Simulation summary

tetragonal Hf2MoNi (P4/mmm), on the lattice of Hf2MoPd
functional: MACE-MPA-0 (machine-learned potential)
remark: without LO-TO splitting
highest optical phonon frequency at Γ: 189 cm^-1

tetragonal IrIn6 (P4/mmm), -3% biaxial strain in the (001) plane
functional: r²SCAN
remark: without LO-TO splitting
highest optical phonon frequency at Γ: 168 cm^-1

rhombohedral Sn8Si7C (R3m)
functional: r²SCAN
remark: without LO-TO splitting
highest optical phonon frequency at Γ: 549 cm^-1

trigonal SrSnSeO6 (P312)
functional: HSE06
remark: without LO-TO splitting
highest optical phonon frequency at Γ: 709 cm^-1

tetragonal BaMnGa2Ge (P4/mmm)
functional: N12
remark: without LO-TO splitting
highest optical phonon frequency at Γ: 359 cm^-1

orthorhombic ordered In0.2Al0.8P (Imm2), +2.25% shear strain between [100] and [001]
functional: PBEsol
remark: without LO-TO splitting
highest optical phonon frequency at Γ: 446 cm^-1

InAl3P4 (P-4m2), at 0.5 GPa
functional: r²SCAN
remark: without LO-TO splitting
highest optical phonon frequency at Γ: 465 cm^-1

LaPdSb (F-43m)
functional: HSE06
remark: without LO-TO splitting
highest optical phonon frequency at Γ: 146 cm^-1

tetragonal ordered Mg0.2Cd0.8O (I-4), -2.25% uniaxial strain along [001]
functional: MACE-MPA-0 (machine-learned potential)
remark: without LO-TO splitting
highest optical phonon frequency at Γ: 478 cm^-1

Hf2ZrNbN4 (P3m1)
functional: MACE-MPA-0 (machine-learned potential)
remark: without LO-TO splitting
highest optical phonon frequency at Γ: 614 cm^-1

tetragonal AgCuAl2 (I-4m2)
functional: PET-OMat-S (machine-learned potential)
remark: without LO-TO splitting
highest optical phonon frequency at Γ: 300 cm^-1

NaBe4As3 (P4/mmm)
functional: PBEsol
remark: without LO-TO splitting
highest optical phonon frequency at Γ: 559 cm^-1

tetragonal AlB4N5 (I-4)
functional: PET-MAD-S 1.6 (machine-learned potential)
remark: without LO-TO splitting
highest optical phonon frequency at Γ: 1051 cm^-1

Ta7Mo (Cmmm)
functional: r²SCAN
remark: without LO-TO splitting
highest optical phonon frequency at Γ: 199 cm^-1

LaLuNb2O8 (Cm), +2% biaxial strain in the (001) plane, other dimensions held
functional: r²SCAN
remark: without LO-TO splitting
highest optical phonon frequency at Γ: 859 cm^-1

cubic SrTiIrIn (F-43m)
functional: r²SCAN
remark: without LO-TO splitting
highest optical phonon frequency at Γ: 203 cm^-1

orthorhombic Zn3S2Se (Immm)
functional: PBEsol
remark: without LO-TO splitting
highest optical phonon frequency at Γ: 257 cm^-1

tetragonal SrCo2In2 (I4/mmm)
functional: HSE06
remark: without LO-TO splitting
highest optical phonon frequency at Γ: 297 cm^-1

tetragonal MgIn2SnAs4 (I-42m), at 1 GPa
functional: HSE06
remark: without LO-TO splitting
highest optical phonon frequency at Γ: 297 cm^-1

La2Pt4ZnAg3 (C222), -2% biaxial strain in the (100) plane
functional: SevenNet-l3i5 (machine-learned potential)
remark: without LO-TO splitting
highest optical phonon frequency at Γ: 190 cm^-1

B2 PdCu, -1.5% biaxial strain in the (111) plane
functional: r²SCAN
remark: without LO-TO splitting
highest optical phonon frequency at Γ: 231 cm^-1

KAg2Sb (Fm-3m)
functional: AM05
remark: without LO-TO splitting
highest optical phonon frequency at Γ: 182 cm^-1

triclinic Cd2Hg4Se3S3 (P1)
functional: PET-OMAD-S (machine-learned potential)
remark: without LO-TO splitting
highest optical phonon frequency at Γ: 274 cm^-1

cubic Rh2CuAl (Fm-3m)
functional: HSE06
remark: without LO-TO splitting
highest optical phonon frequency at Γ: 302 cm^-1